DFT results

Within HSE06 on r2SCAN geometries, an In atom (neighbours O at 2.04, 2.08, 2.08 and 2.14 Å; H at 2.17 Å; nearest metal Ga at 3.10 Å; 2.17 Å from the defect) at interstitial H (charge 0; as H on metal; nearest metals Zn at 1.6 Å, In at 2.2 Å, Ga at 2.5 Å, Ga at 3.1 Å and Ga at 3.2 Å) in amorphous InGaZnO_x (In/Ga/Zn molar ratio 1/3/2) (remark: a learned potential made the glass; the structure isn't a minimum in HSE06; this form is never the stable one in HSE06) is found to have a s-orbital spin population in the atom's PAW sphere of -0.003 electrons, a p-projected spin density integrated over the atomic PAW sphere of -0.003 electrons and an on-site d spin population (PAW sphere) of 0.002 electrons.
the ring-opening step cyclo[CCCH(O)CHCH]* -> CCHCHCH(C)O* on the Ru(10-11) surface was studied in optB88-vdW//rev-vdW-DF2 (remark: not checked against measurements), where its reaction energy with each species adsorbed separately equals -0.73 eV.